DFT results

Sc$_4$RuCu$_2$Ga [R-3m]
functional: HISS
electronic DOS in a window of about ±0.4 eV centered on the Fermi energy: 0.443 states/eV per atom

RuCoZn6 [Pmm2]
functional: vdW-DF-cx
electronic DOS in a window of about ±0.4 eV centered on the Fermi energy: 0.446 states/eV per atom

NbW$_2$S$_3$Se$_3$ [P3m1], Sb$_{\mathrm{Nb}}$, 1 out of 4
functional: rVV10
electronic DOS in a window of about ±0.4 eV centered on the Fermi energy: 0.192 states/eV per atom

WMo$_2$Ru$_5$ [Fmm2]
functional: HSE12s
electronic DOS in a window of about ±0.4 eV centered on the Fermi energy: 0.629 states/eV per atom

SrIr$_2$B$_2$ [Fddd]
functional: DFT-PBEsol
electronic DOS in a window of about ±0.4 eV centered on the Fermi energy: 0.193 states/eV per atom

Au$_2$CuIn$_2$Sn [P-4m2], Al$_{\mathrm{In}}$ (4-fold site), 1 out of 8
functional: DFT-PBEsol
electronic DOS in a window of about ±0.4 eV centered on the Fermi energy: 0.368 states/eV per atom

LaPdCuZn [R3m], v$_{\mathrm{Cu}}^{×}$, periodic cell with 32 atoms
functional: DFT-r2SCAN
electronic DOS in a window of about ±0.4 eV centered on the Fermi energy: 0.591 states/eV per atom

SrMg6Ga2 [P4/mmm], neutral Sr vacancy, 36-atom cell
functional: BEEF-vdW
electronic DOS in a window of about ±0.4 eV centered on the Fermi energy: 0.436 states/eV per atom